Simulation summary

zirconium diselenide (ZrSe2) [Pca21] | PBEsol | formation energy per atom: -1.24 eV per atom
pyrite-type platinum diantimonide, +3% biaxial strain in the (001) plane | r²SCAN | calculated density: 10.12 g/cm^3 | average nearest-neighbor distance: 2.711 Å | d_min(Pt–first shell): 2.711 Å | longest Pt bond length in the first coordination shell: 2.759 Å | strain along the (001) plane normal: -1.242 % [expt.: unstrained PtSb2 (geversite, pyrite type, Pa-3): density = 10.91 g/cm³]